{"compound": "MoSiC2", "space_group": "R3m", "method": "PET-MAD-S 1.6 (machine-learned potential)", "average volume per atom [Å³/atom]": 11.5}
{"compound": "Lu2AsPO8", "space_group": "I-4m2, tetragonal", "method": "PBEsol", "hole effective mass (harmonic mean over directions) [m0]": 3.940, "Voigt–Reuss–Hill shear modulus [GPa]": 66.02, "VRH Young's modulus [GPa]": 172.7, "highest phonon frequency at q = 0 for the cell used in the calculation [cm-1]": 1017, "ΔE_mix vs. I41/amd LuPO4 and I41/amd LuAsO4 [meV/atom]": 6.780, "polycrystalline Poisson's ratio ν (Hill average)": 0.308}
{"compound": "In4GaN5", "space_group": "R-3m", "method": "PET-MAD-S 1.6 (machine-learned potential)", "average volume per atom [Å³/atom]": 12.0}
{"compound": "zinc-blende Si0.5Ge0.5", "system": "+2.4% (110) biaxial strain, out-of-plane dimension fixed", "method": "r2SCAN", "lowest zone-center optical phonon frequency (negative if imaginary) [cm-1]": 390.1}
{"compound": "WTaSi2C4", "space_group": "P3m1, trigonal", "method": "HISS", "average volume per atom [Å³/atom]": 11.6}
{"compound": "Ta3W", "space_group": "Immm, orthorhombic", "method": "AM05", "average volume per atom [Å³/atom]": 17.0}
{"compound": "rubidium aluminate", "space_group": "I-42d, tetragonal", "method": "HSE06", "lattice parameter a [Å]": 5.609, "lattice constant c [Å]": 7.914, "volumetric mass density [g/cm^3]": 3.854, "mean nearest-neighbour distance [Å]": 2.061}
{"compound": "Y4Pt3Pd", "space_group": "P4/mmm, tetragonal", "method": "rMS-RPBEl", "D(E) averaged from about 0.2 eV below to about 0.2 eV above EF [states/eV per atom]": 0.544}
{"compound": "Mg2AsH", "space_group": "R-3m, rhombohedral", "method": "SCAN", "remark": "doubtful", "hole effective mass (harmonic mean over directions) [m0]": 0.402}
{"compound": "NbCo4Al5", "space_group": "P4/mmm, tetragonal", "method": "BEEF-vdW", "formation energy [eV atom⁻¹]": -0.55}
{"compound": "CaPdBi", "space_group": "F-43m, cubic", "method": "r2SCAN", "D(E) averaged from about 0.2 eV below to about 0.2 eV above EF [states/eV per atom]": 0.686, "mean carrier speed at the Fermi energy [10⁵ m/s]": 4.951, "Voigt–Reuss–Hill shear modulus [GPa]": 24.36, "VRH Young's modulus [GPa]": 64.75, "elastic stiffness c11 [GPa]": 107.6, "elastic stiffness c12 [GPa]": 40.90}
{"compound": "SnSiO4", "space_group": "P2/c", "method": "rigid-ion Morse (force field)", "remark": "without LO-TO splitting", "highest phonon wavenumber at q = 0 (without LO–TO splitting) [cm-1]": 910}
{"compound": "Mg2NiO3", "space_group": "Immm", "system": "-1.5% uniaxial strain along [100]", "method": "PBEsol+U", "maximum local spin moment [μB]": 1.748, "strain energy per atom [meV/atom]": 2.106, "σ (uniaxial, tension positive) [GPa]": -4.832}
{"compound": "Co3Cu", "space_group": "P4/mmm, tetragonal", "method": "SevenNet-l3i5 (machine-learned potential)", "average volume per atom [Å³/atom]": 11.1}
{"compound": "Fe2Co", "space_group": "P-3m1, trigonal", "system": "(0001) in-plane biaxial strain of -3%", "method": "LDA", "magnetic moment per atom [μB/atom]": 2.23}
{"compound": "NbAu3", "space_group": "Pmmn, orthorhombic", "method": "PBEsol", "remark": "without LO-TO splitting", "highest phonon wavenumber at q = 0 (without LO–TO splitting) [cm-1]": 189}
{"compound": "CdTa3B8", "space_group": "P6/mmm, hexagonal", "method": "r²SCAN-L", "D(E) averaged from about 0.4 eV below to about 0.4 eV above EF [states/eV per atom]": 0.265}
{"compound": "RbK2InCl4", "space_group": "P2/m", "method": "HSE06", "lattice parameter a [Å]": 7.887, "b [Å]": 4.560, "lattice constant c [Å]": 7.928, "volumetric mass density [g/cm^3]": 2.594, "mean nearest-neighbour distance [Å]": 3.198, "β angle of the conventional unit cell [deg]": 109.3}
{"compound": "BaPdZn2Al", "space_group": "Imm2, orthorhombic", "system": "2 GPa", "method": "PET-MAD-S 1.6 (machine-learned potential)", "average volume per atom [Å³/atom]": 21.0}
{"compound": "Mg2CdZnTe4", "space_group": "Amm2", "method": "r2SCAN", "hole effective mass (harmonic mean over directions) [m0]": 0.395}
{"compound": "TaSi2C3", "space_group": "Imm2", "method": "BEEF-vdW", "computed band gap [eV]": 0.00}
{"compound": "ThOHF", "space_group": "R-3m", "method": "rVV10", "average volume per atom [Å³/atom]": 13.2}
{"compound": "NaCaAlH6", "space_group": "F-43m, cubic", "system": "in the unit cell of NaSrAlH6", "method": "EV93", "average high-frequency dielectric constant": 3.529, "polarization-averaged long-wavelength refractive index": 1.879, "birefringence (ne − no)": 0.000}
{"compound": "TaMoCuPt", "space_group": "Pmmm, orthorhombic", "system": "in the unit cell of TaMoIrPt", "method": "r2SCAN", "mean nearest-neighbour distance [Å]": 2.776, "⟨d⟩ from the Cu site to its 12 NNs [Å]": 2.793}
{"compound": "BeCu2BrCl3", "space_group": "Cm", "system": "-0.8% biaxial strain in the (010) plane", "method": "RS-DDH", "computed direct gap Eg,dir [eV]": 4.895}
{"compound": "KBi2NbO6", "space_group": "C2/m, monoclinic", "method": "r²SCAN+rVV10+SOC", "remark": "doubtful", "electron effective mass m* [m0]": 1.22}
{"compound": "ScBiSe", "space_group": "P4/nmm, tetragonal", "method": "r2SCAN", "average volume per atom [Å³/atom]": 25.7}
{"compound": "L21 HfPd2Sn", "system": "(001) in-plane biaxial strain of -1.6%", "method": "r2SCAN", "lowest zone-center optical phonon frequency (negative if imaginary) [cm-1]": 90.46}
{"compound": "RuCu", "space_group": "Amm2, orthorhombic", "method": "HSE06", "computed band gap [eV]": 0.00}
{"compound": "manganese carbodiimide", "space_group": "R-3m, rhombohedral", "method": "revPBE0", "magnetic moment per atom [μB/atom]": 0.00}
{"compound": "MgZn3Se4", "space_group": "Pm", "method": "HSE06", "average volume per atom [Å³/atom]": 24.0}
{"compound": "Zn2ScGa3O8", "space_group": "R-3m", "system": "on the lattice of Zn2AlGa3O8", "method": "evGW0@r²SCAN", "computed band gap [eV]": 5.45}